First-principles data

compound	symmetry	case	method	remark	surface energy per unit area [J/m²]
IrRhNi<sub>2</sub>Al<sub>4</sub> (11-20)	R-3m	4.2 Å slab	r²SCAN+rVV10	-	2.1
PdZn8	I4/mmm	(110) surface, 11.5 Å film	DFT-LDA	doubtful: it includes the strain energy of another functional's geometry	1.8
Au2Ag7Ga2	C2/m	(110) surface, 13.9 Å film	vdW-DF2	doubtful: it includes the strain energy of another functional's geometry	0.2
NbSiC<sub>2</sub> (1 0 0)	Pmn2<sub>1</sub>	6.3 Å slab	PET-OMat-S (machine-learned potential)	-	1.9
LaBrI<sub>2</sub> (1 1 0)	P2<sub>1</sub>/m	11.6 Å slab	DFT (PBEsol)	-	0.3
MgCd3S3Se	Cm	(010) surface, 6.2 Å film	r2SCAN meta-GGA	-	0.5
BaPdAgZn (11-20)	R3m	11.2 Å slab	rev-vdW-DF2	doubtful: it includes the strain energy of another functional's geometry	0.8
Mg<sub>3</sub>Sc<sub>3</sub>Pd<sub>2</sub>Au (10-10)	P-62m	12.4 Å slab	PET-OMat-S (machine-learned potential)	-	1.0